DFT results

r2SCAN+rVV10 run on (101)-oriented α-cristobalite SiO2 with single ≡Si–OH groups at a surface concentration of 4.9 nm⁻², reaction O-H* + HfCl4 → O-HfCl3* + HCl, 1.63 nm² of surface per supercell (remark: this method missed its lab check on barriers; a higher saddle may lie on the way) finished: ETS − EIS, with the adsorbed state as initial state (IS) = 0.39 eV, ETS relative to the separated reactants = -0.80 eV
RPBE//r2SCAN+rVV10 run on a-HfO2 surface, F surface density 6.7 nm⁻², ligand transfer F* + Si(CH3)4 → CH3* + SiF(CH3)3, which hands CH3 to a top Hf atom (originally bonded to 5 F and 1 O), periodic surface cell, 1.19 nm² in area (remark: r2SCAN+rVV10 missed its lab check on barriers; one patch of a glass that a learned potential made; the surface is metastable, as it has a lower form) finished: forward activation barrier starting from the adsorbed reactant = 2.07 eV, transition state energy with respect to the separated reactants = 2.35 eV, reverse barrier from the adsorbed products = 1.04 eV, overall barrier including desorption (largest rise from any state to a later one) = 2.35 eV
RPBE//r2SCAN+rVV10 run on β-Si3N4(0001) terminated with 6.0 NH2 and 6.0 NH groups per nm², reaction N-MoF5* + NH3 → N-MoF4(NH2)* + HF (co-reactant's ligand exchange; following N-H* + MoF6 → N-MoF5* + HF; the grafted Mo is bonded to one N of the surface; one surface proton has also moved), slab model with a 1.50 nm² lateral cell (remark: r2SCAN+rVV10 missed its lab check on barriers; the saddle may be that of another motion) finished: surface reaction barrier from the adsorbed reactant, E_act = 0.79 eV, ETS relative to separated reactants = 0.83 eV, reverse barrier from the adsorbed products = 0.24 eV, overall energy barrier including desorption (largest rise from any state to a later one) = 0.83 eV
HSE06-D3(BJ)//r2SCAN+rVV10 run on H/Si(001)-(2×1), H-covered everywhere but the reaction site, reaction SiH2CH3* + H* → SiH2* + CH4(g) (elimination from an adsorbed fragment; the group's CH3 leaves with the other site's H) at the two atoms of one dimer (Si-SiH2CH3 and Si-H), slab model with a 2.36 nm² lateral cell (remark: not checked against measurements; may be too high, as the path was followed without spin) finished: activation energy = 2.80 eV
RPBE//r2SCAN+rVV10 run on 2×1-reconstructed Si0.5Ge0.5(100) surface, one H per dimer atom, etch step (*Ge)2(*SiH)GeF + HF(g) + H2O(g) → (*Ge)2GeF2 + *SiH2 + H2O(g) (HF breaking the Ge-Si dimer bond, with H2O as the proton's relay), periodic surface cell, 1.22 nm² in area (remark: r2SCAN+rVV10 missed its lab check on barriers; one random arrangement of the alloy) finished: forward activation barrier starting from the adsorbed reactant = 1.77 eV, transition state energy with respect to the separated reactants = 1.35 eV, reverse barrier from the adsorbed products = 1.62 eV
r2SCAN+rVV10 run on bare TiN(100) slab, reaction EtOH → C2H5O* + H* (by C-H scission, with the H going to the surface's N; EtOH = ethanol), 1.16 nm² of surface per supercell (remark: this method missed its lab check on barriers) finished: ETS − EIS, with the adsorbed state as initial state (IS) = 1.23 eV, ETS relative to the separated reactants = 0.33 eV
optB88-vdW//r2SCAN+rVV10 run on amorphous Ta2O5 with 4.7 OH per nm², reaction Ru(tmm)(CO)3 → Ru(tmm)(CO)2* + CO (Ru(tmm)(CO)3 = tricarbonyl(trimethylenemethane)ruthenium), 1.27 nm² cell (remark: r2SCAN+rVV10 missed its lab check on barriers; one patch of a glass that a learned potential made; the slab has a lower form) finished: ETS − EIS, with the adsorbed state as initial state (IS) = 1.61 eV, ETS relative to the separated reactants = 0.54 eV